Calculated properties

GaSb (space group F-43m), in biaxial tension in (111), equal strains in the plane, free along its normal
functional: r2SCAN
mean in-plane true stress (at 12% biaxial strain): 8.39 GPa
mean in-plane true stress (at 14% biaxial strain): 8.86 GPa
mean in-plane true stress (at 16% biaxial strain): 9.18 GPa
mean in-plane true stress (at 18% biaxial strain): 9.34 GPa
mean in-plane true stress (at 20% biaxial strain): 9.37 GPa
mean in-plane true stress (at 22% biaxial strain): 9.34 GPa

gas-phase ion-pair formation e⁻ + SiF3(iPr-amd) → SiF3⁻ + iPr-amd⁺ (rearranged) + e⁻, iPr-amd: N,N'-diisopropylacetamidinato
functional: ωB97M-V//ωB97X-D3(BJ)
remark: not checked against measurements
thermochemical threshold energy at 0 K: 7.83 eV

wurtzite GaN (space group P63mc), Li on Ga's site next to Mn on Ga's site, charge +1, spin 1/2, about Cs symmetry, nucleus: Li with 3 N at 1.93 to 2.11 Å, part of the defect, 3.01 Å from the atom with the most spin
functional: DD-PBE0 on HSE06 geometries
remark: the ground state is unsure; may not be the lowest state of this charge; may be spin-contaminated
isotropic ⁷Li hyperfine coupling a: 9.40 MHz
axial ⁷Li hyperfine coupling b (A∥ = a + 2b): -2.54 MHz
quadrupole coupling eQVzz/h of ⁷Li: 0.34 MHz
net spin on the atom (in its Voronoi cell): -0.019 electrons

interstitial H near the orthorhombic Hf$_{0.5}$Zr$_{0.5}$O$_{2}$(100)/amorphous Al$_{2}$O$_{3}$ interface, 6.5 Å inside o-Hf$_{0.5}$Zr$_{0.5}$O$_{2}$ from interface #1, 1 O neighbours at charge +1, 1 Hf and 1 Zr neighbours at charge -1
functional: HSE06
remark: one site in one model; its depth differs with its charge
net spin moment (charge state +1): 0.00 μB
length of the H atom's shortest bond, to O (charge state +1): 0.965 Å
intrinsic atomic orbital (IAO) charge of the H atom (charge state +1): 0.36 e

bare Ni(111), surface Ni atom (bonded to 9 Ni, and to C of the adsorbate; 0.1 Å above the adsorbate-free surface's top heavy atom) beside the adsorbed product of the step ZnEt2 → ZnEt* + Et*, coverage 1.20 per nm²
functional: r²SCAN ΔSCF on r²SCAN+rVV10 geometries
remark: its lab check passed, but had no case like this; the product may have lower forms; about the mean of a spin-split line
core-level Ni 2p3/2 binding-energy shift (relative to the substrate's own line): -0.04 eV
initial-state part of the Ni 2p3/2 shift (relative to the substrate's own line): -0.27 eV
final-state (screening) part of the Ni 2p3/2 shift (relative to the substrate's own line): 0.23 eV

SiH$_{4}$* + I* → SiH$_{3}$* + HI* on Si-terminated TaSi$_{2}$(10$\bar{1}$2) with an I precoverage of 6.5 per nm², in-plane cell area 1.53 nm²
functional: RPBE//rev-vdW-DF2
remark: the barrier may be far too high, as the path may not begin at the reactant's lowest pose; the surface itself rearranges; the search may have missed a lower arrangement of the layer; it binds differently on the clean surface
energy of the transition state less that on the clean surface, both relative to the gas: 2.41 eV

bare W(110) surface, surface W atom (bonded to 10 W, and to Ru of the adsorbate; level with the adsorbate-free surface's top heavy atom; one of 2 alike) beside intact adsorbed RuCp2, coverage 0.88 × 10¹⁴ cm⁻²
functional: r²SCAN ΔSCF on r²SCAN+rVV10 geometries
remark: its lab check passed, but had no case like this; partly dissociated, with a bond stretched by over 18%
core-level W 4f7/2 binding energy (from the Fermi level, calibrated to one measured line): 31.25 eV
core-level W 4f7/2 binding-energy shift (relative to the substrate's own line): -0.14 eV
initial-state part of the W 4f7/2 shift (relative to the substrate's own line): -0.11 eV
final-state (screening) part of the W 4f7/2 shift (relative to the substrate's own line): -0.03 eV

clean aluminum (111) surface, ordered monolayer of the phosphonic acid C6H2F5O3P (R-PO(OH)2 → RPO3H* + ½ H2, R = pentafluorophenyl), areal density 3.63 nm⁻², 2-molecule supercell
functional: rev-vdW-DF2
remark: not checked against measurements; a thicker slab binds a little more weakly
reaction energy per molecule (from the uncoated surface and the gas, negative if favourable): -2.81 eV
reaction energy per area (from the uncoated surface and the gas, negative if favourable): -10.2 eV/nm²

W substituting for Ni at the Σ11 (113)[1-10] symmetric tilt grain boundary in fluorite NiSi2, one solute atom per 0.72 nm²
functional: PBEsol
remark: not checked against measurements; the cut leaves faces that lie above the crystal's plain ones
Rice-Wang change in the work of separation per solute atom (negative if embrittling) (solute at its most stable site on either fracture surface): 0.74 eV

amorphous InGaZnO4 (cooled at 3 K/ps), O atom (bonded to 4 In; 3.68 Å from the defect) at an O vacancy holding one H (charge -1; as H on metal; the missing O was bonded to 2 In and 2 Zn; nearest metals In at 1.7 Å, Zn at 1.9 Å, In at 2.1 Å, Zn at 2.4 Å and Ga at 3.4 Å)
functional: r2SCAN
remark: such values missed their lab check; a learned potential made the glass; it may ionize in a larger cell; metals trap two of the electrons, and in HSE06 such forms are almost never as stable as charge +1; the sign means little, as η is near 1
quadrupole coupling C_Q of ¹⁷O: 1.52 MHz
field-gradient asymmetry η: 0.96

cubic Y2O3 (space group Ia-3), Al on Y's site next to Zr on Y's site, in its lowest form at each charge
functional: r2SCAN
remark: its two charges lie on unlike sites or axes; not checked against measurements
transition level above valence band (+1/0): 4.24 eV
pressure coefficient of the transition level's height above the valence band (+1/0): 12 meV/GPa
pressure coefficient of the transition level's depth below the conduction band (+1/0): 15 meV/GPa

a-HfO$_{2}$/ML-WS$_{2}$, S atom (bonded to 3 W at 2.37 Å; 3.2 Å from the defect's centre; 1.4 Å into the monolayer WS2 from the other interface) at an S vacancy (charge 0; 1.5 Å into the monolayer WS2 from the interface) in a stack
functional: HSE06 on HSE06+D3(BJ) geometries
remark: one small model of the interface
intrinsic-atomic-orbital (IAO) charge of S (ground state): -0.17 e

a Ga dangling bond (backed by three N) with added OH near the interface of SiO2 on the polar faces of GaN, 0.6 Å into the GaN from interface 1, the Ga face, (0001), of GaN against SiO2
functional: HISS
remark: one site in one model; a lower structure may be missing; the passivant also bonds to other atoms; its depth differs with its charge; the same calculation in HSE06 missed its lab check
transition level above valence band of GaN (+2/0): 0.35 eV

amorphous In-Zn-O with In:Zn = 1:2, O atom (neighbours Zn at 1.99 Å (which has 4 O), Zn at 2.01 Å (4 O), Zn at 2.05 Å (4 O), In at 2.17 Å (5 O); 2.59 Å from the defect) at an O vacancy (charge +2; the missing O was bonded to 1 In and 3 Zn; nearest metals Zn at 1.9 Å, Zn at 2.3 Å, In at 2.3 Å, Zn at 2.6 Å and Zn at 2.9 Å), spectrum broadened by 1 eV, photon energies calibrated using the experimental ZnO peak
functional: LAK with a full core hole on r²SCAN geometries
remark: not checked against measurements; a learned potential made the glass
peak cross-section of the O K-edge absorption (1st of 2 peaks): 1.15 Mb
peak cross-section of the O K-edge absorption (2nd of 2 peaks): 0.41 Mb

the aqueous cleavage of the Ta-O bond of TaO(OH)2-OTaO(OH)2 (a cluster model of Ta2O5) by HF2⁻, 6 further explicit waters, etchant at 1 mol/L, a path on which the metal first binds the new group
functional: LC-ωPBE-D3(BJ)/SMD//B3LYP-D4
remark: this method missed its lab check; the change with temperature is unreliable; rough, as its top isn't a saddle; the metal has fewer neighbors than in many solids, so may react far more easily than its film; the metal may hold too few waters; ωB97M-V's barriers on metals are below measured ones; forms with a further bridge, which can be much lower, were left out
log10 of the Eyring rate per bond in s⁻¹ (80 °C, 1 mol/L of etchant): 2.9

MgZn7Se8 (space group F-43m), Re on Zn's site, an ordered alloy, on the 4b site with 4 Se neighbours at a mean 2.47 Å
functional: r2SCAN
remark: the spin is unsure
unpaired electrons (charge +3): 2
unpaired electrons (charge +2): 1
unpaired electrons (charge +1): 0.0
unpaired electrons (charge 0): 5
local moment on the Re atom (charge +3, in its PAW sphere): 1.38 μB
local moment on the Re atom (charge +2, in its PAW sphere): 0.75 μB

Pt2Al3 (space group P-3m1), free-standing 0.98 nm diameter [2-1-10] nanowire, 20 atoms per repeat, as Al12Pt8
functional: PBEsol + non-self-consistent spin-orbit coupling on rescaled r²SCAN geometries
remark: partly reconstructed from the ideal cut
density of states at the Fermi level: 0.512 states/(eV atom)

bare monoclinic HfO2(-111), C atom (in C2H6N; bonded to 3 H and N; one of 2 alike) of the adsorbed product of the step Sn(NMe2)4 → Sn(NMe2)3* + NMe2*, coverage 0.76 per nm²
functional: PBEsol ΔSCF on r²SCAN+rVV10 geometries
remark: not checked against measurements; the product may have lower forms
core-level C 1s binding-energy shift (relative to C bonded to 3 H and N in gaseous Sn(NMe2)4): -0.96 eV

chd adsorbed on Ir(111) precovered with 1.9 (Cp) per nm², 1.61 nm² cell, chd: 1,3-cyclohexadiene
functional: r²SCAN+rVV10//rev-vdW-DF2
remark: the same calculation in rev-vdW-DF2 missed its lab check on clean surfaces; the layer has a lower arrangement that the search missed; the clean surface's cell may differ in width
change in adsorption energy from the clean surface (positive if weaker): 0.40 eV

individual Mg adatom at the Ru(0001) B-step with triangular microfacets
functional: RPBE
remark: the same calculation in r2SCAN+rVV10 missed its lab check on metal adatoms
adsorption energy at the step's foot, from the free atom (negative if bound): -2.334 eV

α-cristobalite SiO2(101) with 4.9 single silanols per nm², reaction O-H* + O-WF5* → (O)2WF4* + HF (later ligand exchange; following O-H* + WF6 → O-WF5* + HF; the grafted W is bonded to one O of the surface), 1.63 nm² cell
functional: r²SCAN+rVV10
H-F distance at the transition state (a bond that the reaction forms): 0.96 Å
W-O distance at the transition state (a bond that the reaction forms): 2.00 Å
O-H distance at the transition state (a bond that the reaction breaks): 1.64 Å
W-F distance at the transition state (a bond that the reaction breaks): 2.36 Å
lower bound on the transition state's imaginary frequency: 150 cm-1

a-In–Ga–Zn–O with cation ratio In:Ga:Zn = 1:4:1, O atom (bonded to 1 In and 3 Ga; 3.50 Å from the defect) at an O vacancy holding two H (charge +2; as one H on metal and a hydroxyl; the missing O was bonded to 2 Ga and 1 Zn; nearest metals Ga at 1.8 Å, Ga at 1.9 Å, Zn at 2.6 Å, Ga at 2.9 Å and Ga at 3.7 Å)
functional: r2SCAN
remark: such values missed their lab check; a learned potential made the glass
quadrupole coupling C_Q of ¹⁷O: 2.48 MHz
field-gradient asymmetry η: 0.72

Al$_{6}$Re (space group Cmcm), 0.2 atomic percent excess rhenium
functional: RPBE + transition-state theory with r²SCAN vibrations
remark: the same calculation in r2SCAN missed its lab check on diffusion in compounds; a lower path may exist
Arrhenius activation energy at 300 °C of the net-transport (not tracer) diffusivity of Al (along a): 1.57 eV
log10 of the net-transport (not tracer) diffusivity of Al in cm²/s at 100 °C (along a): -24.2
log10 of the net-transport (not tracer) diffusivity of Al in cm²/s at 300 °C (along a): -16.8
log10 of the net-transport (not tracer) diffusivity of Al in cm²/s at 400 °C (along a): -14.7

amorphous Ga-Zn-O with Ga:Zn = 2:1, Ga atom (bonded to 4 O; 3.15 Å from the defect) at an O vacancy holding one H (charge +1; as H on metal; the missing O was bonded to 2 Ga and 1 Zn; nearest metals Ga at 1.7 Å, Zn at 3.0 Å, Ga at 3.0 Å, Ga at 3.2 Å and Ga at 3.5 Å)
functional: LAK on r²SCAN geometries
remark: such values missed their lab check; a learned potential made the glass; includes a lasting rearrangement of the glass
quadrupole coupling C_Q of ⁷¹Ga: 15.7 MHz